First-principles data

With HSE06 hybrid DFT, we obtain for Hf4FeGa (No. 124) a D(E) averaged from about 0.4 eV below to about 0.4 eV above EF of 0.641 states/eV per atom.
With vdW-DF, we obtain for Sr5Ga5Si (No. 187) a D(E) averaged from about 0.4 eV below to about 0.4 eV above EF of 0.360 states/eV per atom.
With DFT-LDA, we obtain for SrBi4O6Br2 (No. 139) a D(E) averaged from about 0.4 eV below to about 0.4 eV above EF of 0.163 states/eV per atom.
With r2SCAN meta-GGA, we obtain for Ba2CaScTi2O9 (No. 164) a D(E) averaged from about 0.4 eV below to about 0.4 eV above EF of 0.480 states/eV per atom.
With r2SCAN-L, we obtain for Pd3Ni3GeSi5 (No. 99) a D(E) averaged from about 0.4 eV below to about 0.4 eV above EF of 0.304 states/eV per atom.
Calculations on VCoSi (No. 62) with r2SCAN-L yield a D(E) averaged from about 0.4 eV below to about 0.4 eV above EF of 0.708 states/eV per atom.
Calculations on NbMoSeTe3 (P-6m2) (-2.25% uniaxial strain along [1-100]) with LAK yield a D(E) averaged from about 0.4 eV below to about 0.4 eV above EF of 0.550 states/eV per atom.
Calculations on MnPd (No. 123) (ε_[001] = +0.75%, uniaxial) with DFT-LDA yield a D(E) averaged from about 0.4 eV below to about 0.4 eV above EF of 0.590 states/eV per atom and a highest spin magnetic moment among all atomic sites of 3.675 Bohr magnetons. In the lab, unstrained MnPd (CuAuI type, P4/mmm) shows an ordered moment of 4.4 μB (for Mn, 298 K, neutron diffraction).
With r2SCAN meta-GGA, we obtain for Fe2Co2Cu5Au3 (No. 8) (ε_biax = -0.5% in the (001) plane) a D(E) averaged from about 0.4 eV below to about 0.4 eV above EF of 0.525 states/eV per atom, a spin polarisation near the Fermi level of -48.98 %, a highest spin magnetic moment among all atomic sites of 3.154 Bohr magnetons, a strain energy per atom of 0.232 meV atom⁻¹ and a mean in-plane stress (negative in compression) of -0.488 GPa.
With r2SCAN+D3(BJ), we obtain for V2Pt2Se7Te (No. 156) (spin-polarized, FM) a D(E) averaged from about 0.4 eV below to about 0.4 eV above EF of 0.439 states/eV per atom, a spin polarisation near the Fermi level of 68.95 % and a highest spin magnetic moment among all atomic sites of 1.543 Bohr magnetons.
With WC, we obtain for FeAu3C6N6 (P-31m) a D(E) averaged from about 0.4 eV below to about 0.4 eV above EF of 0.446 states/eV per atom, a spin polarisation near the Fermi level of -20.78 % and a highest spin magnetic moment among all atomic sites of 0.278 Bohr magnetons.
With HISS, we obtain for Ga3PAs2 (C2/c) a D(E) averaged from about 0.4 eV below to about 0.4 eV above EF of 0.389 states/eV per atom.
With DFT-LDA, we obtain for LaFe3Ge2 (No. 194) (NSP calculation) a D(E) averaged from about 0.4 eV below to about 0.4 eV above EF of 1.484 states/eV per atom.
With DFT (PBEsol), we obtain for brownmillerite Sr2Fe2O5 (No. 57) (ε_[010] = -0.8%, uniaxial) a D(E) averaged from about 0.4 eV below to about 0.4 eV above EF of 0.443 states/eV per atom, a spin polarisation near the Fermi level of -36.33 %, a highest spin magnetic moment among all atomic sites of 3.298 Bohr magnetons, a strain energy per atom of 0.343 meV atom⁻¹ and a uniaxial stress (tension positive) of -0.953 GPa. Experimentally, unstrained Sr2Fe2O5 (Pnma) has an ordered moment of 4.5 μB (for Fe, 77 K).
With vdW-DF-cx, we obtain for SrPbSi (No. 62) a D(E) averaged from about 0.4 eV below to about 0.4 eV above EF of 0.521 states/eV per atom.
Calculations on Cr4VN3 (No. 194) with r2SCAN meta-GGA (remark: doubtful) yield a D(E) averaged from about 0.4 eV below to about 0.4 eV above EF of 0.526 states/eV per atom, a spin polarisation near the Fermi level of 11.88 % and a highest spin magnetic moment among all atomic sites of 2.843 Bohr magnetons.
With GAM, we obtain for FeN (iron mononitride) (No. 139) a D(E) averaged from about 0.4 eV below to about 0.4 eV above EF of 0.874 states/eV per atom and a highest spin magnetic moment among all atomic sites of 3.307 Bohr magnetons.
Calculations on La2CoPtGa4Al8 (No. 139) with r2SCAN+rVV10 yield a D(E) averaged from about 0.4 eV below to about 0.4 eV above EF of 0.257 states/eV per atom.
With DFT (PBEsol), we obtain for MoWB4 (No. 166) (R-3m site ordering, fraction of unlike pairs = 14%) a D(E) averaged from about 0.4 eV below to about 0.4 eV above EF of 0.284 states/eV per atom.
With HSE06 hybrid DFT, we obtain for Ba3Cu6SiGe2 (No. 12) (biaxially strained by +2.25% in the (001) plane, cell otherwise fixed) a D(E) averaged from about 0.4 eV below to about 0.4 eV above EF of 0.290 states/eV per atom and a mean in-plane stress (negative in compression) of 3.281 GPa.
With r2SCAN meta-GGA, we obtain for E-phase TiNiSi (+3.6% [010]/[001] shear strain) a D(E) averaged from about 0.4 eV below to about 0.4 eV above EF of 0.477 states/eV per atom, a strain energy per atom of 6.574 meV atom⁻¹ and a shearing stress of 4.509 GPa.
With r2SCAN meta-GGA, we obtain for HfTiNi2Cu2In2 (No. 115) (P-4m2 site ordering, fraction of unlike pairs = 33%) a D(E) averaged from about 0.4 eV below to about 0.4 eV above EF of 0.404 states/eV per atom and an energy per atom referenced to the P-4m2-ordered phase with 100% unlike pairs of 81.04 meV atom⁻¹.
Calculations on In3S4 (No. 227) with HSE06 hybrid DFT yield a D(E) averaged from about 0.4 eV below to about 0.4 eV above EF of 0.296 states/eV per atom.
With DFT (PBEsol), we obtain for Ta4ReWMnFe (No. 25) a D(E) averaged from about 0.4 eV below to about 0.4 eV above EF of 0.588 states/eV per atom, a spin polarisation near the Fermi level of 13.58 % and a highest spin magnetic moment among all atomic sites of 0.619 Bohr magnetons.
With HISS, we obtain for Sc3Ni2Cu (No. 164) (ε_biax = -2.4% in the (0001) plane) a D(E) averaged from about 0.4 eV below to about 0.4 eV above EF of 0.479 states/eV per atom, a strain energy per atom of 10.15 meV atom⁻¹ and a mean in-plane stress (negative in compression) of -4.179 GPa.
With BEEF-vdW, we obtain for MnFePtCo (No. 44) (ε_[100] = -2.4%, uniaxial) a D(E) averaged from about 0.4 eV below to about 0.4 eV above EF of 1.254 states/eV per atom and a highest spin magnetic moment among all atomic sites of 2.705 Bohr magnetons.
With DFT (PBEsol), we obtain for Pb7Si4C3 (R3m) a D(E) averaged from about 0.4 eV below to about 0.4 eV above EF of 0.321 states/eV per atom.
With N12-SX, we obtain for Be5Fe (F-43m) (spins ferromagnetic) a D(E) averaged from about 0.4 eV below to about 0.4 eV above EF of 0.215 states/eV per atom, a spin polarisation near the Fermi level of -52.62 % and a highest spin magnetic moment among all atomic sites of 1.847 Bohr magnetons.
Calculations on Cd5Sn2S7 (No. 12) (at a pressure of 2 GPa) with DFT (PBEsol) yield a D(E) averaged from about 0.4 eV below to about 0.4 eV above EF of 0.121 states/eV per atom.
Calculations on Hf6Co4Cu5Au (No. 38) with r2SCAN+rVV10 yield a D(E) averaged from about 0.4 eV below to about 0.4 eV above EF of 0.677 states/eV per atom.
With mBEEF, we obtain for Ta5S8 (C2/m) a D(E) averaged from about 0.4 eV below to about 0.4 eV above EF of 0.336 states/eV per atom.
Calculations on Hf4ZrSe5Te5 (No. 156) with rMS-RPBEl yield a D(E) averaged from about 0.4 eV below to about 0.4 eV above EF of 0.226 states/eV per atom.